Calculated properties

With optB88-vdW//r²SCAN+rVV10, we obtain for the reaction MoOCl4 → MoOCl3* + Cl* at a full inhibitor layer of butanal (bound by butanal → C4H7O* + ½ H2; 4.0 per nm²), less one molecule per cell, on clean W(110) surface (1.48 nm² cell) (remark: not checked against measurements; from a constrained structure, not a true saddle; the inhibitors move aside, over an unknown barrier) a TS energy relative to separated reactants of -3.10 eV and an E_TS − E_IS, with the adsorbed state as initial state (IS) of 0.45 eV. With PBEsol ΔSCF on r²SCAN+rVV10 geometries, we obtain for a Cl atom (in C2H6ClSi; bonded to Si, and to Cu of the surface) of reacted SiMe2Cl2 (split into C2H6ClSi (on Cu) and Cl (on Cu)) on clean Cu(111) surface (coverage 1.14 per nm²) (remark: its lab check passed, but had no case like this; other products may be lower) a Cl 2p3/2 BE (vs. E_F, one-point calibration to experiment) of 198.86 eV. With harmonic transition-state theory on optB88-vdW//rev-vdW-DF2, we obtain for the reaction Ru(CH3C(O)CC(CH3)O)(acac)(CO)2* → Ru(acac)(CO)2* + CH3C(O)CC(CH3)O* on Al-terminated RuAl(100) (acac: acetylacetonate) (remark: the same calculation in rev-vdW-DF2 missed its lab check on barriers; a bond is so stretched that an adsorbate may be little more than its pieces; the barrier may be too low, as DFT didn't follow the whole path) a log10(k_1/s⁻¹), forward step, T = 200 °C of 8.2, a log10(k_1/s⁻¹), forward step, T = 300 °C of 9.1 and a log10(k_1/s⁻¹), forward step, T = 400 °C of 9.7. Calculations on gas-phase dissociative attachment (e + W(CO)₄(PH₃) → PH₃ + W(CO)₄⁻) with ωB97M-V//ωB97X-D3(BJ) (remark: not checked against measurements) yield a thermochemical threshold at 0 K of -0.29 eV. Calculations on V_N in β-Si₃N₄ (charge 0, spin 1/2, on the N site with 3 Si at a mean 1.73 Å, about Cs symmetry, nucleus: Si with 3 N at 1.76 to 1.80 Å, 3.02 Å from the atom with the most spin) with DD-PBE0 on HSE06 geometries yield a net unpaired spin inside the atomic Voronoi polyhedron of 0.102 electrons. With r²SCAN on r²SCAN+rVV10 geometries, we obtain for a C atom (bonded to 2 H and 2 C; one of 2 alike) of intact adsorbed tricarbonyl(1,3-cyclohexadiene)ruthenium on bare Ru(0001) (coverage 0.99 per nm²) (remark: at best metastable, as a reacted form is lower) a Bader effective charge of carbon in the ground state of 0.06 e. Calculations on one Au adatom on a free-standing one-layer h-BN sheet with a single B vacancy whose 3 rim atoms are O in place of the host atoms with r²SCAN+rVV10 (remark: not checked against measurements) yield a through-plane migration barrier across the sheet from the landing site of 3.22 eV. Calculations on an isolated pair of neutral B and Bi atoms (lowest electronic state found) with scalar-relativistic r²SCAN yield a highest occupied molecular orbital (HOMO) energy at r = 1.1 Å of -7.25 eV, a highest occupied molecular orbital (HOMO) energy at r = 1.2 Å of -7.12 eV, a highest occupied molecular orbital (HOMO) energy at r = 1.3 Å of -6.92 eV, a highest occupied molecular orbital (HOMO) energy at r = 1.4 Å of -6.68 eV, a highest occupied molecular orbital (HOMO) energy at r = 1.5 Å of -6.45 eV and a highest occupied molecular orbital (HOMO) energy at r = 1.6 Å of -6.23 eV. With PBEsol + Boltzmann transport with a constant relaxation time, we obtain for tetragonal Hf₂GaSb₃ [P4̄m2] (r2SCAN structure) (remark: the same calculation in r2SCAN missed its lab check on Hall coefficients for a constant mean free path; the mean Hall coefficient's sign depends on the scattering that is assumed; so anisotropic that a polycrystal's value can lie far from the mean) an ordinary low-field Hall coefficient R_H for B ∥ a at 295 K (negative for electrons) of -3.67 ×10⁻¹⁰ m³/C, a low-field ordinary Hall coefficient R_H at 295 K for B ∥ c of -0.776 ×10⁻¹⁰ m³/C and an ordinary R_H at 295 K (low-field limit, directional average, negative if electron-like) of -2.70 ×10⁻¹⁰ m³/C. Calculations on Sr adatom on free-standing h-BN monolayer containing a four-atom nanopore (one N and its three nearest neighbours) with O in place of its 6 rim atoms (where it lands) with r²SCAN+rVV10 yield a Bader charge of Sr of 0.81 e, a Sr magnetic moment (Hirshfeld) of 0.00 μ_B, a total magnetisation of 0 μ_B, a nearest-neighbor Sr–O distance of 2.56 Å and a nearest-neighbor Sr–B distance of 2.98 Å. With ωB97M-V//r²SCAN+rVV10, we obtain for the reaction SiH4(g) → SiH3* + H* (dissociative adsorption) at two neighbouring atoms of a step's edge (bare Si and bare Si) on 4H-SiC(0001̄) with single-bilayer steps and hydrogen passivation everywhere but the reaction site (2.62 nm² cell) (remark: r2SCAN+rVV10 missed its lab check on barriers; a barrierless path may exist; a spin crossing wasn't calculated; a structure isn't fully relaxed; its electronic state is in doubt) a surface reaction barrier from the adsorbed reactant, E_act of 0.10 eV, a transition state energy with respect to the isolated reactants of -0.18 eV and an overall energy barrier (largest rise from any state to a later one) of 0.10 eV. With LAK on r²SCAN geometries, we obtain for a Ga atom (bonded to 4 O; 3.73 Å from the defect) at interstitial H (charge +1; as a hydroxyl; nearest metals In at 2.6 Å, In at 2.7 Å, Ga at 3.0 Å, Ga at 3.0 Å and Zn at 3.4 Å) in non-crystalline InGaZnO₄ (remark: such values missed their lab check; a learned potential made the glass) a ⁷¹Ga QCC (C_Q) of 20.1 MHz.